Crystal; Method; Remark; Result
W3Sr gate electrode on amorphous hafnium oxide; r2SCAN meta-GGA; a learned potential made the glass; "vacuum work function of the separated metal slab 2.654 eV; unrelaxed work of separation 2.192 J/m2"
ScGa2 deposited on aluminum nitride (0001); r2SCAN with HSE06 band edges; this method failed its lab check; "Schottky barrier to the conduction band 2.32 eV; Schottky barrier to the valence band 3.29 eV"
Ni5Ga3 deposited on gallium nitride (0001); r2SCAN meta-GGA; -; specific interface energy γi 1.66 J/m2
ZnSSe (Se content 87.5%)/germanium heterostructure, (110) orientation, at the in-plane lattice constant of Ge; HSE06 + SOC; -; "valence-band edge of ZnS0.125Se0.875 above that of Ge -1.597 eV; theoretical energy gap of ZnS0.125Se0.875 2.338 eV; theoretical energy gap of Ge 0.716 eV"